Calculated properties

Within DD-RSH-CAM with spin-orbit coupling, Sr3Zr2Ti(BO3)6 (No. 2) is found to have a theoretical Eg of 7.37 eV.
Within DFT-r2SCAN, Lu3Ga5O12 (lutetium gallium garnet) (No. 230) is found to have a bulk modulus K of 183 GPa.
Ca3Mg6SnGeSi3 (No. 173) was studied in DFT-r2SCAN, where its elastic shear modulus equals 40 GPa and its elastic modulus equals 97 GPa.
Ca2OCl2 (No. 14) was studied in r2SCAN, averaged at 300 K, over all directions, where its mean hole effective mass mh* equals 6.36 mₑ.
Within Meep, on r2SCAN with the gap of HSE06, ZnBe3Se4 (zinc beryllium selenide) (No. 215) is found to have an extinction ratio of the wire-grid polariser at a wavelength of 248 nm of 8.0 dB and a wire-grid transmittance T at λ = 248 nm of 58 %.
Tl2CaTe2 (thallium calcium telluride) (No. 166) (temperature: 600, bands: hse06, carriers: holes, doping: 19) was studied in phonons at Γ and the response to a field (r2SCAN+rVV10), where its static dielectric constant used in AMSET equals 18.8 and its effective polar phonon energy equals 16 meV.
CsAu2 intermetallic (No. 71) was studied in r2SCAN+rVV10, where its mean atomic volume equals 33.2 Å³/atom.
Within DFT-HSE06, InP2N4 (No. 189) is found to have a theoretical lowest direct bandgap of 4.20 eV, a mass per unit volume of 3.99 g/cm^3 and an E_compound − E_competing phases of -30 meV/atom.